LiSr2Mg2N3 (#194) / r²SCAN+rVV10 / crystallographic density Dx: 3.98 g/cm³ / decomposition energy ΔEd (compound minus competing phases): 35 meV/atom / cohesive energy per atom: 3.73 eV per atom
CsLiMg2Bi2 (#25) / HSEsol / mean atomic volume: 31.4 Å³ per atom